Within PBEsol, the band of the bend of CH bonded to two C and Ir (mixed with the C-C stretch of CH bonded to two C and Ir; the 2nd highest in wavenumber of 5 such; 2 modes per cell) at the reacting site before the step C5H5* + H* → CpH (earlier: CpH dissociates at a bond to H) on bare Ir(111) (1.0 nm² cell) (remark: not checked against measurements) is found to have an IR intensity per cell with the field normal to the surface of 0.0 km/mol.